1. ferruccite (sodium fluoroborate) (Cmcm, #63), (100) slab, thickness t = 6.8 Å: optB88-vdW ionization potential (IP) 9.74 eV
2. Cu2CrS4 (P-42m, #111), two-dimensional (2D) nanosheet, 3L: r²SCAN+rVV10 ionization potential (IP) 5.59 eV
3. Sr2MnO3Cl (P4/nmm, #129), (100) slab, thickness t = 7.7 Å: HSE06 ionization potential (IP) 4.79 eV
4. BaCrO4 (barium chromate) (Cmcm, #63), (001) slab, thickness t = 11.9 Å: HSE06 ionization potential (IP) 7.90 eV
5. vacancy-ordered double perovskite K2TiCl6 (Fm-3m), (111) surface, 22.5 Å film: PBEsol ionization potential (IP) 6.70 eV
6. NaIrS2 (P-3m1, #164), (11-20) slab, thickness t = 7.3 Å: HSE06 ionization potential (IP) 5.04 eV
7. Ca2PtO4 (Pbam, #55), (100) slab, thickness t = 14.3 Å: HISS+SOC ionization potential (IP) 5.77 eV
8. MgCd2ZnSe4 (P3m1, #156), (11-20) slab, thickness t = 10.5 Å: r²SCAN ionization potential (IP) 6.11 eV
9. Hf2TiSnS8 (C2/m), sheet, 2 layers: r²SCAN ionization potential (IP) 6.68 eV
10. TaGaOCl4 (C2, #5), two-dimensional (2D) nanosheet, 1 ML: r²SCAN ionization potential (IP) 7.16 eV
11. TlCdCrCl6 (P312, #149), (11-20) slab, thickness t = 9.7 Å: PBEsol ionization potential (IP) 6.33 eV
12. ordered Zr0.5Ti0.5O2 (P-421m, #113), (100) slab, thickness t = 11.8 Å: LDA ionization potential (IP) 7.67 eV
13. PdCl2 (palladium chloride), neutral Pd_Cl center in a sheet, 36-atom simulation cell: r²SCAN+rVV10 (remark: doubtful) ionization potential (IP) 6.40 eV
14. Ag2HgGeS3Se (Cm, #8), (010) slab, thickness t = 4.0 Å: HISS+SOC ionization potential (IP) 6.88 eV
15. ScSb3Se4Te2, two-dimensional (2D) nanosheet: revTPSS (remark: doubtful) ionization potential (IP) 5.71 eV
16. Li2O (Pnma), (010) surface, 7.7 Å film: HSE06 ionization potential (IP) 4.81 eV
17. MgGa2SiN4 (I-42m), (100) surface, 11.4 Å film: HSE06 ionization potential (IP) 6.59 eV
18. NaAgF2 (C2/m, #12), (100) slab, thickness t = 5.4 Å: HSE06 ionization potential (IP) 6.78 eV
19. ordered InAs0.2Sb0.8 (I-4, #82), (100) slab, thickness t = 20.3 Å: WC ionization potential (IP) 4.20 eV
20. PbSnPo2 (R-3m, #166), (11-20) slab, thickness t = 4.6 Å: HISS ionization potential (IP) 4.74 eV
21. MgSnPAs (Cc, #9), (010) slab, thickness t = 12.7 Å: optPBE-vdW ionization potential (IP) 5.51 eV
22. KCaBiI6 (P312, #149), (11-20) slab, thickness t = 3.9 Å: HSE12s ionization potential (IP) 6.83 eV
23. MgV2O2F8 (C2/m, #12), two-dimensional (2D) nanosheet, 2L: LDA ionization potential (IP) 9.94 eV
24. K6O2Se (P-31m, #162), (11-20) slab, thickness t = 13.8 Å: HISS+SOC ionization potential (IP) 3.08 eV